Simulation summary

When ZnIr3 (100) (I4/mmm, tetragonal) (7.6 Å thick layer) is calculated with vdW-DF (remark: doubtful: it includes the strain energy of another functional's geometry), the surface energy σ is 2.4 J/m².

We ran HISS on Co7Rh3 (110) (Amm2, orthorhombic) (7.8 Å thick layer) (remark: doubtful: it includes the strain energy of another functional's geometry) and found that its surface energy σ is 1.3 J/m².

We ran PET-MAD-S 1.6 (machine-learned potential) on ZrHf3Mg3 (0001) (P6_3/m, hexagonal) (9.9 Å thick layer) and found that its surface energy σ is 1.4 J/m².

We ran BLYP on CoWZrSi2 (100) (I-4m2, tetragonal) (5.6 Å thick layer) (remark: doubtful: it includes the strain energy of another functional's geometry) and found that its surface energy σ is 1.5 J/m².

When Zn6Pd3La2 (10-10) (P-62m, hexagonal) (6.6 Å thick layer) is calculated with PBEsol, the surface energy σ is 1.2 J/m².

When PtMoTi3 (001) (Cmcm, orthorhombic) (4.4 Å thick layer) is calculated with LDA (remark: doubtful: it includes the strain energy of another functional's geometry), the surface energy σ is 2.5 J/m².

We ran r²SCAN on ReCs2FBr5 (100) (I4mm, tetragonal) (7.5 Å thick layer) (remark: not the ground state) and found that its surface energy σ is 0.1 J/m².

We ran r²SCAN on the (10-10) surface of Sc2Zr3N4 (P-3m1) (8.3 Å film) and found that its surface energy σ is 2.6 J/m².

We ran r²SCAN on InRuLa3 (10-10) (P6_3/mmc, hexagonal) (6.5 Å thick layer) and found that its surface energy σ is 0.7 J/m².

When In3Hf5 (110) (P4/mmm, tetragonal) (8.7 Å thick layer) is calculated with MACE-MPA-0 (machine-learned potential), the surface energy σ is 1.4 J/m².

Experiment gives Al2O3 (phase not stated) a mean surface energy of 0.905 J/m² (face). When Al2O3 (010) (P2_1/c, monoclinic) (6.0 Å thick layer) is calculated with SevenNet-0 (machine-learned potential), the surface energy σ is 0.9 J/m².

When RhInO3 perovskite (100) (5.4 Å thick layer) is calculated with HSE06, the surface energy σ is 1.7 J/m².